## CdPSeTe2 (C2/m)
DFT-LDA results
volume: 27.5 Å³/atom

## Al5P3Sb2 (R3m)
PET-OMat-S (machine-learned potential) results
lowest optical phonon at the zone centre (negative if imaginary): 38.63 cm⁻¹

## GaBAs2 (P3m1), -1.2% biaxial strain in the (0001) plane
SCAN results
volume: 17.6 Å³/atom

## CaIrRuGe2 (I-4m2)
PET-OMAD-S (machine-learned potential) results
remark: without LO-TO splitting
highest zone-center phonon frequency: 273 cm-1